hafnium tungsten vanadium oxide (HfWV2O8) [#3] by PET-OMat-S (machine-learned potential) -> lowest Γ-point phonon frequency excluding acoustic modes (imaginary reported as negative) 109.3 cm^-1
HfNb2CN2 [#164] by PBEsol -> ρ_0 × λ (∥ c) 8.324 10⁻¹⁶ Ω m²
zirconium disulfide, two-dimensional (2D) nanosheet by r2SCAN -> lowest Γ-point phonon frequency excluding acoustic modes (imaginary reported as negative) 159.0 cm^-1
Co4FePt3 [I4/mmm] by PBE -> net magnetization 1.38 Bohr magnetons per atom
Ge2In2O5 [#164] by LDA -> computed direct gap E_g,dir 0.381 eV
defect chalcopyrite mercury gallium selenide, under uniaxial strain of +0.75% in the [001] direction by LDA -> harmonic average of the effective mass of holes over crystal directions 0.199 m₀
Cu2BiSb [P-6m2] by r2SCAN -> density of states N(E) averaged over approximately E_F ± 0.2 eV 0.406 states/eV per atom, mean carrier speed at the Fermi energy 7.891 10⁵ m/s
vanadium carbide [#187], (0001) biaxial strain, ε = +2% by WC (remark: without LO-TO splitting) -> top zone-centre optical mode 505 cm^-1